Within r2SCAN meta-GGA, VMn7C (P4/mmm) is found to have an enthalpy of formation of -0.1 eV atom⁻¹. Within r2SCAN meta-GGA, Fe$_{6}$Sn$_{2}$C (P-3m1, No. 164) is found to have an enthalpy of formation of 0.1 eV atom⁻¹. In$_{2}$WO$_{5}$(O$_{2}$) (P2$_{1}$/c, No. 14) was studied in r2SCAN+rVV10, where its enthalpy of formation equals -1.8 eV atom⁻¹. Pt$_{4}$Au$_{5}$P (Cmcm, No. 63) was studied in r2SCAN meta-GGA, where its enthalpy of formation equals -0.1 eV atom⁻¹. Within r2SCAN meta-GGA, AlGe$_{2}$N$_{3}$ (P-6m2, No. 187) is found to have an enthalpy of formation of -0.3 eV atom⁻¹. Within r2SCAN meta-GGA, Zr$_{4}$C$_{3}$ (R-3m, No. 166) is found to have an enthalpy of formation of -0.9 eV atom⁻¹. AuCAs (Pm, No. 6) was studied in r2SCAN+rVV10, where its enthalpy of formation equals 0.0 eV atom⁻¹. Within HSE06 hybrid DFT, NaCaOsSiO$_{6}$ (P2$_{1}$, No. 4) is found to have an enthalpy of formation of -2.0 eV atom⁻¹. Within r2SCAN meta-GGA, Mo$_{4}$RhB$_{4}$ (Amm2, No. 38) is found to have an enthalpy of formation of -0.5 eV atom⁻¹. Within r2SCAN+rVV10, TiSb$_{2}$O$_{7}$ (P2$_{1}$2$_{1}$2, No. 18) (spin-restricted) is found to have an enthalpy of formation of -2.0 eV atom⁻¹. Within r2SCANh, HfTiON$_{2}$ (Ibca, No. 73) is found to have an enthalpy of formation of -2.3 eV atom⁻¹. Within r2SCAN+rVV10, aluminum arsenate (AlAsO$_{4}$) (Cmmm, No. 65) is found to have an enthalpy of formation of -2.2 eV atom⁻¹. Experimentally, AlAsO4 (P3121) has a formation enthalpy of -1431.1 kJ/mol (298.15 K). Ba$_{3}$Pb$_{4}$Ge$_{2}$ (P-3m1, No. 164) was studied in r2SCAN meta-GGA, where its enthalpy of formation equals -0.6 eV atom⁻¹. Cu$_{2}$TaO$_{4}$ (P2$_{1}$/c, No. 14) was studied in r2SCAN+rVV10, where its enthalpy of formation equals -1.9 eV atom⁻¹. Within r2SCAN+rVV10, Cu$_{2}$Zn$_{3}$S$_{4}$ (Cm, No. 8) is found to have an enthalpy of formation of -0.7 eV atom⁻¹. Within r2SCAN meta-GGA, Ba$_{2}$WO$_{3}$N (Immm, No. 71) is found to have an enthalpy of formation of -2.3 eV atom⁻¹. Within r2SCAN meta-GGA, AlHfBO$_{5}$ (P2$_{1}$/c, No. 14) is found to have an enthalpy of formation of -3.2 eV atom⁻¹. Ag$_{3}$As$_{2}$ (P2/m, No. 10) (spin-restricted) was studied in r2SCAN+rVV10, where its enthalpy of formation equals 0.0 eV atom⁻¹. Sr3Al2S6 (Pbam) was studied in r2SCAN meta-GGA, where its enthalpy of formation equals -1.9 eV atom⁻¹. Within r2SCANh, Sr$_{2}$RuH$_{6}$ (Fm-3m, No. 225) is found to have an enthalpy of formation of -0.7 eV atom⁻¹. Within r2SCAN meta-GGA, BiRu$_{2}$O$_{6}$ (P-31m, No. 162) is found to have an enthalpy of formation of -1.2 eV atom⁻¹. Sr$_{4}$RuO$_{6}$ (R-3c, No. 167) was studied in r2SCAN meta-GGA, where its enthalpy of formation equals -2.6 eV atom⁻¹. Mo$_{5}$Si$_{2}$ (I4$_{1}$/amd, No. 141) was studied in r2SCAN meta-GGA, where its enthalpy of formation equals 0.0 eV atom⁻¹. Within r2SCAN meta-GGA, La$_{3}$Zn$_{3}$Si$_{2}$ (Cmcm, No. 63) is found to have an enthalpy of formation of -0.6 eV atom⁻¹.